First-principles data

Mg₂Rh₅GeB₂ [P4/mbm, no. 127], r2SCAN structure / GGA-PBEsol / ballistic conductance per unit area across the (001) plane 0.300 ×10¹⁵ S/m² / ballistic conductance per unit area across the (100) plane 0.224 ×10¹⁵ S/m² / ballistic conductance per unit area across the (110) plane 0.223 ×10¹⁵ S/m² / ballistic conductance per unit area across the (101) plane 0.294 ×10¹⁵ S/m² / ballistic conductance per unit area across the (111) plane 0.289 ×10¹⁵ S/m²
a parallel bilayer of MoSi2N4 in AbBcBbA BcCaCcB stacking, sites lettered from the bottom, anions in capitals / r2SCAN+rVV10 / interlayer gap Δz between the interfacial atomic planes 2.996 Å / interlayer shear mode frequency in the rigid-layer approximation 18.4 cm^-1 / interlayer breathing mode of rigid layers 33.7 cm^-1
heavily germanium-doped InAs (F-43m, 1.1×10²¹ dopant atoms/cm³ on 6.25% of the arsenic sites), periodic array of neutral dopants, at the undoped r2SCAN+rVV10 lattice / r²SCAN (remark: not checked against measurements) / SOC-induced change in E_VBM − EF (undoped host, rigid-band approximation, same hole concentration) 0.102 eV
surface-bound SiBrCH₃ on (210)-oriented TiSi (silicon termination, axial lengths b < c < a) / optB88-vdW//rev-vdW-DF2 (remark: the same calculation in rev-vdW-DF2 missed its lab check) / reaction energy of formation from gaseous CH₄, SiH₄, HBr and H₂ -1.54 eV